Computed values

beryllium dichloride in I-42d / r2SCAN+rVV10 / compression modulus: 22 GPa
Bi3PbIn3Ni7Zr6Th in R3 / r²SCAN / compression modulus: 117 GPa